Computed values

At the r²SCAN+rVV10 level, isolated Re atom on a suspended pristine InSe monolayer (at the site where it adsorbs) (remark: the spin state depends on the k-mesh) shows a Hirshfeld spin population of Re, N↑ − N↓ of 4.92 μB and a total magnetization of 5 μB.
At the r²SCAN+rVV10 level, one Re adatom on unsupported graphene with a hexagonal hexavacancy, one whole carbon ring taken out (at the site where it adsorbs) (remark: the spin state depends on the k-mesh) shows a Hirshfeld spin population of Re, N↑ − N↓ of 3.36 μB and a total magnetization of 1 μB.